{"formula": "Co5Ti3", "sg": "#65", "case": "+1% uniaxial strain along [001], other dimensions held", "xc": "MEAM (force field)", "energy relative to the unstrained cell [meV/atom]": 0.949, "uniaxial stress, positive in tension [GPa]": 2.481}
{"formula": "Pb4CdTe5", "sg": "I4/mmm", "case": "+1% biaxial strain in the (001) plane", "xc": "r2SCAN", "energy relative to the unstrained cell [meV/atom]": 2.095, "mean in-plane stress, positive in tension [GPa]": 1.022}
{"formula": "wollastonite-type CaGeO3", "case": "+2.4% biaxial strain in the (001) plane", "xc": "PBEsol", "energy relative to the unstrained cell [meV/atom]": 7.659, "mean in-plane stress, positive in tension [GPa]": 3.683}
{"formula": "Co4NiS8V", "sg": "#160", "case": "+2% biaxial strain in the (0001) plane", "xc": "MACE-MPA-0 (machine-learned potential)", "energy relative to the unstrained cell [meV/atom]": 6.608, "mean in-plane stress, positive in tension [GPa]": 3.519}
{"formula": "Co8In3Mn4Zn", "sg": "#221", "case": "+0.5% biaxial strain in the (110) plane", "xc": "r2SCAN", "remark": "doubtful", "energy relative to the unstrained cell [meV/atom]": 0.540, "mean in-plane stress, positive in tension [GPa]": 1.262}
{"formula": "Cs2KMg2Te4Tl", "sg": "#8", "case": "+3% shear strain between [100] and [010]", "xc": "MACE-MPA-0 (machine-learned potential)", "energy relative to the unstrained cell [meV/atom]": 1.316, "shear stress [GPa]": 0.323}
{"formula": "MgZnO2", "sg": "P3m1", "case": "+1.5% uniaxial strain along [11-20]", "xc": "PBEsol", "energy relative to the unstrained cell [meV/atom]": 0.916, "uniaxial stress, positive in tension [GPa]": 1.706}
{"formula": "zinc blende MgSe", "sg": "#216", "case": "+1.12% shear strain between [001] and [110]", "xc": "PET-MAD-S 1.6 (machine-learned potential)", "energy relative to the unstrained cell [meV/atom]": 0.315, "shear stress [GPa]": 0.313}
{"formula": "S", "sg": "#14", "case": "+1% biaxial strain in the (010) plane", "xc": "PET-OMAD-S+D3(BJ) (machine-learned potential)", "remark": "doubtful: it relaxed to a cell whose proportions differ from the given one's by over 8%", "energy relative to the unstrained cell [meV/atom]": 0.345, "mean in-plane stress, positive in tension [GPa]": 0.270}
{"formula": "Ga4IrPtSr2", "sg": "#38", "case": "+1.5% biaxial strain in the (001) plane, other dimensions held", "xc": "PET-MAD-S 1.6 (machine-learned potential)", "energy relative to the unstrained cell [meV/atom]": 5.202, "mean in-plane stress, positive in tension [GPa]": 2.504}
{"formula": "CoRu5Ta2", "sg": "#123", "case": "+3% biaxial strain in the (100) plane, other dimensions held", "xc": "PET-OMat-S (machine-learned potential)", "energy relative to the unstrained cell [meV/atom]": 42.12, "mean in-plane stress, positive in tension [GPa]": 14.44}
{"formula": "Bi2O6Te", "sg": "#64", "case": "-1% biaxial strain in the (100) plane", "xc": "r2SCAN", "energy relative to the unstrained cell [meV/atom]": 2.274, "mean in-plane stress, positive in tension [GPa]": -2.495}
{"formula": "orthorhombic NiSi", "sg": "#62", "case": "+5.4% shear strain between [001] and [100]", "xc": "PET-OMAD-S (machine-learned potential)", "energy relative to the unstrained cell [meV/atom]": 13.58, "shear stress [GPa]": 6.871}
{"formula": "CuNiRh4", "sg": "#156", "case": "-2.4% uniaxial strain along [0001], other dimensions held", "xc": "PET-OMat-S (machine-learned potential)", "energy relative to the unstrained cell [meV/atom]": 8.584, "uniaxial stress, positive in tension [GPa]": -8.825}
{"formula": "hexagonal LiO", "sg": "P63/mmc", "case": "-3% biaxial strain in the (10-10) plane", "xc": "r2SCAN", "energy relative to the unstrained cell [meV/atom]": 10.98, "mean in-plane stress, positive in tension [GPa]": -7.027}
{"formula": "Hg4SeTe4Zn", "sg": "#119", "case": "+2% biaxial strain in the (001) plane", "xc": "SOGGA", "energy relative to the unstrained cell [meV/atom]": 3.251, "mean in-plane stress, positive in tension [GPa]": 0.815}
{"formula": "Sr2AuAsO6", "sg": "C2/m", "case": "+1.5% biaxial strain in the (010) plane, other dimensions held", "xc": "MACE-MPA-0 (machine-learned potential)", "energy relative to the unstrained cell [meV/atom]": 4.328, "mean in-plane stress, positive in tension [GPa]": 3.234}
{"formula": "Hf2N5NbTi2", "sg": "#166", "case": "+2.4% biaxial strain in the (0001) plane", "xc": "PET-MAD-S 1.6 (machine-learned potential)", "energy relative to the unstrained cell [meV/atom]": 13.03, "mean in-plane stress, positive in tension [GPa]": 8.144}
{"formula": "antiferrodistortive O3SrTi", "case": "-2% biaxial strain in the (001) plane", "xc": "LDA", "energy relative to the unstrained cell [meV/atom]": 10.68, "mean in-plane stress, positive in tension [GPa]": -7.525}
{"formula": "CuAu-ordered GaP0.5As0.5", "case": "+2% biaxial strain in the (001) plane", "xc": "r²SCAN+rVV10", "energy relative to the unstrained cell [meV/atom]": 7.829, "mean in-plane stress, positive in tension [GPa]": 2.743}
{"formula": "gamma-TiAl", "sg": "P4/mmm", "case": "-1% uniaxial strain along [001]", "xc": "EAM (force field)", "energy relative to the unstrained cell [meV/atom]": 0.663, "uniaxial stress, positive in tension [GPa]": -1.239}
{"formula": "FeIn2S4", "sg": "I-4", "case": "-1% biaxial strain in the (110) plane", "xc": "PET-OMat-S (machine-learned potential)", "energy relative to the unstrained cell [meV/atom]": 1.035, "mean in-plane stress, positive in tension [GPa]": -0.699}
{"formula": "RbS2Y", "sg": "#166", "case": "+2.4% shear strain between [11-20] and [0001]", "xc": "PET-OMAD-S (machine-learned potential)", "energy relative to the unstrained cell [meV/atom]": 1.296, "shear stress [GPa]": 0.658}
{"formula": "Ta3W", "sg": "#71", "case": "+5.4% shear strain between [100] and [010]", "xc": "EAM (force field)", "energy relative to the unstrained cell [meV/atom]": 15.99, "shear stress [GPa]": 5.481}